Simulation summary

Q: What does DFT (r2SCAN) give for neutral interstitial Cs (Cs_{i}) in Cs2NaVI6 (space group P-3m1, trigonal) (cell size N_atoms = 30) (remark: doubtful: the cells may be in different spin or electronic states, so their differences needn't come from the stated change)?
A: The density of states within about 0.4 eV of the Fermi energy is 0.178 states/eV per atom.